Computed values

Formula & Symmetry & Case & Method & Formation energy E_f [eV] \\
\hline
Ca6RuO8 & Fm-3m & neutral O vacancy, O-rich & r²SCAN & 4.99 \\
Ba8Bi3AsSe2 & P1 & neutral Se vacancy, Se-rich & r²SCAN & 4.91 \\
Th5N6F2 & R-3m & neutral N vacancy, N-rich & r²SCAN & 4.17 \\
Th2ZrN4 & Pbam & neutral N-site vacancy, N-rich & r²SCAN & 1.76 \\
Nb2GeC MAX phase & P63/mmc & neutral Ge vacancy, Ge-rich & r²SCAN & 1.84 \\
MgAl3PTe4 & P1 & neutral Mg vacancy, Mg-rich & r²SCAN & 3.81 \\
HfIrZn & Cmcm & neutral Zn vacancy, Zn-rich & r²SCAN & 1.63 \\
Ta2GeC & P6_3/mmc & neutral Ge-site vacancy, Ge-rich & r²SCAN & 1.90 \\
orthorhombic LaInO3 & - & neutral O-site vacancy, O-rich & HSE06 & 4.71 \\
Mn2Pt6B & Fm-3m & neutral Mn vacancy, Mn-rich & r²SCAN & 2.70 \\
ThGeO4 & I4_1/amd & neutral O-site vacancy, O-rich & r²SCAN & 4.19 \\
Li4Ca2Si2S3 & R-3m & neutral S-site vacancy, S-rich & r²SCAN & 5.24 \\
Ca7Mn8Si17O48 & P1 & neutral Si vacancy, Si-rich & r2SCAN+U & 1.34 \\
CeTbSe3 & Fddd & neutral Tb-site vacancy, Tb-rich & r²SCAN & 4.85 \\
NbSbO5 & P-1 & neutral O-site vacancy, O-rich & r²SCAN & 2.86 \\
ScVO3 & Ibca & neutral Sc vacancy, Sc-rich & r²SCAN & 6.87 \\
BaZn2(AsO4)2 & R-3 & neutral O-site vacancy, O-rich & r²SCAN & 2.22 \\
Cs9K3Mn2W4O24 & P1 & neutral O-site vacancy, O-rich & r2SCAN+U & 1.73 \\
scheelite-type BaMoO4 & - & neutral O-site vacancy, O-rich & r2SCANh & 5.17 \\
SrLa3Al4O12 & R-3m & neutral O-site vacancy, O-rich & r²SCAN & 0.29 \\
La3Bi2Ga3O12 & P1 & neutral Ga-site vacancy, Ga-rich & r²SCAN & 4.12 \\
delafossite AgScO2 & - & neutral O-site vacancy, O-rich & r²SCAN & 4.76 \\
Mo6Ni3GaN2 & R32 & neutral N-site vacancy, N-rich & r²SCAN & 1.87 \\
NaCa12Sn4SbTe18 & Cm & neutral Ca-site vacancy, Ca-rich & r²SCAN & 4.01 \\